Relaxed structures from a DFT study of RuSi (Pm-3m); in shear on (123) along [-1-11]

They can include metastable forms, forms that only their symmetry keeps from distorting, and reference structures, such as a clean host or a free molecule. Many lattices were held, and may come from another functional.

The crystal (RuSi), relaxed in r2SCAN with its shear strain held at 1.4% and its other strains free:
{"group": "P-1", "cell": {"a": 2.905, "b": 2.909, "c": 2.926, "alpha": 90.41, "beta": 90.21, "gamma": 90.64}, "sites": [["Ru", "1a", 0, 0, 0], ["Si", "1h", 0.5, 0.5, 0.5]]}

The crystal (RuSi), relaxed in r2SCAN with its shear strain held at 3.5% and its other strains free:
{"group": "P-1", "cell": {"a": 2.894, "b": 2.904, "c": 2.948, "alpha": 90.97, "beta": 90.46, "gamma": 91.54}, "sites": [["Ru", "1a", 0, 0, 0], ["Si", "1h", 0.5, 0.5, 0.5]]}

The crystal (RuSi), relaxed in r2SCAN with its shear strain held at 7% and its other strains free:
{"group": "P-1", "cell": {"a": 2.874, "b": 2.894, "c": 2.991, "alpha": 91.69, "beta": 90.57, "gamma": 92.98}, "sites": [["Ru", "1a", 0, 0, 0], ["Si", "1h", 0.5, 0.5, 0.5]]}

The crystal (RuSi), relaxed in r2SCAN with its shear strain held at 10.5% and its other strains free:
{"group": "P-1", "cell": {"a": 2.855, "b": 2.882, "c": 3.042, "alpha": 92.18, "beta": 90.34, "gamma": 94.37}, "sites": [["Ru", "1a", 0, 0, 0], ["Si", "1h", 0.5, 0.5, 0.5]]}

The crystal (RuSi), relaxed in r2SCAN with its shear strain held at 14% and its other strains free:
{"group": "P-1", "cell": {"a": 2.837, "b": 2.868, "c": 3.099, "alpha": 87.45, "beta": 89.89, "gamma": 84.4}, "sites": [["Ru", "1a", 0, 0, 0], ["Si", "1h", 0.5, 0.5, 0.5]]}

The crystal (RuSi), relaxed in r2SCAN with its shear strain held at 17.5% and its other strains free:
{"group": "P-1", "cell": {"a": 2.82, "b": 2.85, "c": 3.16, "alpha": 87.26, "beta": 89.2, "gamma": 83.25}, "sites": [["Ru", "1a", 0, 0, 0], ["Si", "1h", 0.5, 0.5, 0.5]]}

The crystal (RuSi), relaxed in r2SCAN with its shear strain held at 24.5% and its other strains free:
{"group": "P-1", "cell": {"a": 2.787, "b": 2.814, "c": 3.288, "alpha": 86.99, "beta": 87.88, "gamma": 81.24}, "sites": [["Ru", "1a", 0, 0, 0], ["Si", "1h", 0.5, 0.5, 0.5]]}

The crystal (RuSi), relaxed in r2SCAN with its shear strain held at 21% and its other strains free:
{"group": "P-1", "cell": {"a": 2.803, "b": 2.832, "c": 3.223, "alpha": 87.17, "beta": 88.5, "gamma": 82.19}, "sites": [["Ru", "1a", 0, 0, 0], ["Si", "1h", 0.5, 0.5, 0.5]]}

The crystal (RuSi), relaxed in PBEsol with its shear strain held at 1.4% and its other strains free:
{"group": "P-1", "cell": {"a": 2.903, "b": 2.907, "c": 2.924, "alpha": 90.4, "beta": 90.2, "gamma": 90.62}, "sites": [["Ru", "1a", 0, 0, 0], ["Si", "1h", 0.5, 0.5, 0.5]]}

The crystal (RuSi), relaxed in PBEsol with its shear strain held at 3.5% and its other strains free:
{"group": "P-1", "cell": {"a": 2.891, "b": 2.901, "c": 2.946, "alpha": 90.93, "beta": 90.43, "gamma": 91.51}, "sites": [["Ru", "1a", 0, 0, 0], ["Si", "1h", 0.5, 0.5, 0.5]]}

The crystal (RuSi), relaxed in PBEsol with its shear strain held at 7% and its other strains free:
{"group": "P-1", "cell": {"a": 2.87, "b": 2.89, "c": 2.99, "alpha": 91.61, "beta": 90.51, "gamma": 92.96}, "sites": [["Ru", "1a", 0, 0, 0], ["Si", "1h", 0.5, 0.5, 0.5]]}

The crystal (RuSi), relaxed in PBEsol with its shear strain held at 10.5% and its other strains free:
{"group": "P-1", "cell": {"a": 2.852, "b": 2.878, "c": 3.041, "alpha": 92.12, "beta": 90.26, "gamma": 94.33}, "sites": [["Ru", "1a", 0, 0, 0], ["Si", "1h", 0.5, 0.5, 0.5]]}

The crystal (RuSi), relaxed in PBEsol with its shear strain held at 14% and its other strains free:
{"group": "P-1", "cell": {"a": 2.833, "b": 2.863, "c": 3.098, "alpha": 87.52, "beta": 89.79, "gamma": 84.46}, "sites": [["Ru", "1a", 0, 0, 0], ["Si", "1h", 0.5, 0.5, 0.5]]}

The crystal (RuSi), relaxed in PBEsol with its shear strain held at 17.5% and its other strains free:
{"group": "P-1", "cell": {"a": 2.814, "b": 2.845, "c": 3.159, "alpha": 87.36, "beta": 89.18, "gamma": 83.38}, "sites": [["Ru", "1a", 0, 0, 0], ["Si", "1h", 0.5, 0.5, 0.5]]}

The crystal (RuSi), relaxed in PBEsol with its shear strain held at 21% and its other strains free:
{"group": "P-1", "cell": {"a": 2.796, "b": 2.825, "c": 3.224, "alpha": 87.3, "beta": 88.59, "gamma": 82.41}, "sites": [["Ru", "1a", 0, 0, 0], ["Si", "1h", 0.5, 0.5, 0.5]]}

The crystal (RuSi), relaxed in PBEsol with its shear strain held at 24.5% and its other strains free:
{"group": "P-1", "cell": {"a": 2.777, "b": 2.803, "c": 3.292, "alpha": 87.14, "beta": 88.01, "gamma": 81.72}, "sites": [["Ru", "1a", 0, 0, 0], ["Si", "1h", 0.5, 0.5, 0.5]]}

The crystal (RuSi), relaxed in PBEsol with its shear strain held at 19.25% and its other strains free:
{"group": "P-1", "cell": {"a": 2.806, "b": 2.835, "c": 3.191, "alpha": 87.32, "beta": 88.9, "gamma": 82.87}, "sites": [["Ru", "1a", 0, 0, 0], ["Si", "1h", 0.5, 0.5, 0.5]]}

The crystal (RuSi), relaxed in RPBE with its shear strain held at 1.4% and its other strains free:
{"group": "P-1", "cell": {"a": 2.94, "b": 2.944, "c": 2.961, "alpha": 90.41, "beta": 90.21, "gamma": 90.65}, "sites": [["Ru", "1a", 0, 0, 0], ["Si", "1h", 0.5, 0.5, 0.5]]}

The crystal (RuSi), relaxed in RPBE with its shear strain held at 3.5% and its other strains free:
{"group": "P-1", "cell": {"a": 2.929, "b": 2.939, "c": 2.983, "alpha": 90.98, "beta": 90.45, "gamma": 91.57}, "sites": [["Ru", "1a", 0, 0, 0], ["Si", "1h", 0.5, 0.5, 0.5]]}

The crystal (RuSi), relaxed in RPBE with its shear strain held at 7% and its other strains free:
{"group": "P-1", "cell": {"a": 2.91, "b": 2.929, "c": 3.026, "alpha": 91.72, "beta": 90.52, "gamma": 93.08}, "sites": [["Ru", "1a", 0, 0, 0], ["Si", "1h", 0.5, 0.5, 0.5]]}

The crystal (RuSi), relaxed in RPBE with its shear strain held at 10.5% and its other strains free:
{"group": "P-1", "cell": {"a": 2.891, "b": 2.918, "c": 3.076, "alpha": 92.25, "beta": 90.27, "gamma": 94.53}, "sites": [["Ru", "1a", 0, 0, 0], ["Si", "1h", 0.5, 0.5, 0.5]]}

The crystal (RuSi), relaxed in RPBE with its shear strain held at 14% and its other strains free:
{"group": "P-1", "cell": {"a": 2.875, "b": 2.905, "c": 3.132, "alpha": 87.34, "beta": 89.77, "gamma": 84.19}, "sites": [["Ru", "1a", 0, 0, 0], ["Si", "1h", 0.5, 0.5, 0.5]]}

The crystal (RuSi), relaxed in RPBE with its shear strain held at 17.5% and its other strains free:
{"group": "P-1", "cell": {"a": 2.857, "b": 2.888, "c": 3.194, "alpha": 87.08, "beta": 89.06, "gamma": 83.07}, "sites": [["Ru", "1a", 0, 0, 0], ["Si", "1h", 0.5, 0.5, 0.5]]}

The crystal (RuSi), relaxed in RPBE with its shear strain held at 24.5% and its other strains free:
{"group": "P-1", "cell": {"a": 2.825, "b": 2.851, "c": 3.324, "alpha": 86.66, "beta": 87.57, "gamma": 81.08}, "sites": [["Ru", "1a", 0, 0, 0], ["Si", "1h", 0.5, 0.5, 0.5]]}

The crystal (RuSi), relaxed in RPBE with its shear strain held at 21% and its other strains free:
{"group": "P-1", "cell": {"a": 2.841, "b": 2.87, "c": 3.258, "alpha": 86.9, "beta": 88.3, "gamma": 82.01}, "sites": [["Ru", "1a", 0, 0, 0], ["Si", "1h", 0.5, 0.5, 0.5]]}
